DFT results

[r2SCAN meta-GGA] Pd2RbGe2 [I4/mmm]: mass per unit volume = 6.03 g/cm3, cohesion energy = 3.70 eV atom⁻¹, DOS at EF = 0.415 per eV per atom
[r²SCAN+rVV10] SnGa2BaSe6 [C2/c]: mass per unit volume = 5.29 g/cm3, energy above the convex hull of competing phases = 91 meV atom⁻¹, cohesion energy = 3.73 eV atom⁻¹ [observed: SnGa2BaSe6 (trigonal, R3): density 5.253 g/cm³ (153 K, calculated from X-ray cell)]
[r2SCAN meta-GGA] GaNaCs2F6 [I-4]: mass per unit volume = 4.26 g/cm3, energy above the convex hull of competing phases = 138 meV atom⁻¹, cohesion energy = 3.99 eV atom⁻¹
[DFT (PBE)] CuVCl4 [I-4]: mass per unit volume = 2.43 g/cm3, energy above the convex hull of competing phases = 48 meV atom⁻¹, cohesion energy = 3.41 eV atom⁻¹
[r2SCAN meta-GGA] SiAsH [Pna21]: mass per unit volume = 3.53 g/cm3, cohesion energy = 3.19 eV atom⁻¹
[r²SCAN+D4] Pt2SeBr2 [I-4m2]: mass per unit volume = 8.49 g/cm3, energy above the convex hull of competing phases = -4 meV atom⁻¹
[r²SCAN+rVV10] ZrCuSiAs-type ZnLaAsO: mass per unit volume = 6.54 g/cm3, energy above the convex hull of competing phases = -135 meV atom⁻¹, cohesion energy = 5.06 eV atom⁻¹
[r²SCAN+U] Fe3LiO6 [R3]: mass per unit volume = 4.63 g/cm3
[DFT (PBE)] Ni2Ta2HfSi3 [Cmcm]: mass per unit volume = 10.68 g/cm3, cohesion energy = 6.46 eV atom⁻¹, DOS at EF = 0.45 per eV per atom
[r2SCAN meta-GGA] Re4GdGeSi [Cmmm]: mass per unit volume = 14.56 g/cm3, energy above the convex hull of competing phases = 23 meV atom⁻¹, cohesion energy = 6.48 eV atom⁻¹, DOS at EF = 0.53 per eV per atom
[r2SCAN meta-GGA] Th2Re3Mn [P63/mmc]: mass per unit volume = 15.15 g/cm3, energy above the convex hull of competing phases = -58 meV atom⁻¹, cohesion energy = 6.41 eV atom⁻¹, DOS at EF = 0.59 per eV per atom
[r²SCAN+rVV10] AlCdCl4 [P-1]: mass per unit volume = 2.92 g/cm3, energy above the convex hull of competing phases = 12 meV atom⁻¹, cohesion energy = 3.30 eV atom⁻¹
[r²SCAN+U] MoVY2O7 [Imma]: mass per unit volume = 5.54 g/cm3, energy above the convex hull of competing phases = 26 meV atom⁻¹, DOS at EF = 0.03 per eV per atom
[r2SCAN meta-GGA] ZnCu2O4 [Imma]: mass per unit volume = 5.96 g/cm3, energy above the convex hull of competing phases = 155 meV atom⁻¹, cohesion energy = 3.72 eV atom⁻¹, DOS at EF = 0.33 per eV per atom
[DFT (PBE)] AlFeTi2 [P4/mmm]: mass per unit volume = 5.03 g/cm3, cohesion energy = 5.08 eV atom⁻¹, DOS at EF = 0.86 per eV per atom
[r²SCAN+U] V3Zn2MgO8 [P-1]: mass per unit volume = 4.92 g/cm3, energy above the convex hull of competing phases = 0 meV atom⁻¹
[r2SCAN meta-GGA] AgBaSF [P4/nmm]: mass per unit volume = 5.83 g/cm3, energy above the convex hull of competing phases = -36 meV atom⁻¹, cohesion energy = 4.46 eV atom⁻¹
[r2SCAN meta-GGA] Be4SiN4 [P3m1]: mass per unit volume = 2.96 g/cm3, energy above the convex hull of competing phases = 108 meV atom⁻¹, cohesion energy = 5.53 eV atom⁻¹
[r²SCAN+rVV10] HgCsI2Br [Pbam]: mass per unit volume = 5.44 g/cm3, energy above the convex hull of competing phases = 31 meV atom⁻¹, cohesion energy = 2.18 eV atom⁻¹
[r2SCAN meta-GGA] Nb5BC4 [Cmcm]: mass per unit volume = 7.66 g/cm3, energy above the convex hull of competing phases = 15 meV atom⁻¹, cohesion energy = 7.57 eV atom⁻¹, DOS at EF = 0.26 per eV per atom
[r2SCAN meta-GGA] MoBaRa2O6 [I4/m]: mass per unit volume = 7.45 g/cm3, cohesion energy = 5.49 eV atom⁻¹
[r2SCAN meta-GGA] Li3Pd4Sn11 [Amm2]: mass per unit volume = 7.72 g/cm3, energy above the convex hull of competing phases = 29 meV atom⁻¹, cohesion energy = 3.49 eV atom⁻¹, DOS at EF = 0.30 per eV per atom
[r2SCAN meta-GGA] Al3Tm5 [I4/mcm]: mass per unit volume = 7.78 g/cm3, energy above the convex hull of competing phases = 14 meV atom⁻¹, DOS at EF = 0.71 per eV per atom
[r2SCAN meta-GGA] NiGdSb [F-43m]: mass per unit volume = 8.66 g/cm3, energy above the convex hull of competing phases = -45 meV atom⁻¹, cohesion energy = 4.69 eV atom⁻¹